At the HSE06 level, W on In's site with added H near the interface of amorphous Al2O3 on bixbyite In2O3(001) (0.9 Å into the bixbyite In2O3 from interface 1) (remark: one site in one model; the passivant doesn't stay bonded at the defect; its depth differs with its charge; not checked against measurements) shows a binding energy (positive if bound) relative to interstitial H 7.3 Å into the bixbyite In2O3 (Fermi level at the VBM of bixbyite In2O3) of 0.18 eV, a binding energy (positive if bound) relative to interstitial H 7.3 Å into the bixbyite In2O3 (Fermi level at mid-gap of bixbyite In2O3) of 0.18 eV and a binding energy (positive if bound) relative to interstitial H 7.3 Å into the bixbyite In2O3 (Fermi level at the CBM of bixbyite In2O3) of 0.26 eV.